Computed values

- [Y(C6H6O7)(H2O)5]⁺ cation in water, square antiprismatic, singlet, ligand bound by 1 alcohol OH and 2 carboxyl O, protonated at carboxyl O and coordinated alcohol O; ligand, in any protonation state: citrate: B3LYP-D4/C-PCM with 12 explicit outer waters avg. d(Y–O_carboxyl) 2.322 Å, mean interatomic distance from Y to the ligand's alcoholic OH 2.372 Å, mean yttrium–oxygen distance for inner-sphere water ligands 2.426 Å, total number of HBs donated to the outer solvating waters 11, H-bond count with outer waters (solute as acceptor) 6